At the PBEsol level, randomly placed Ge atoms on Al sites in Al in Fm-3m (12.0 per 100 lattice sites) shows a shortest Ge–Ge distance of 2.86 Å, a minimum Ge–Al nearest-neighbor distance of 2.75 Å and a shortest Al–Al distance of 2.80 Å.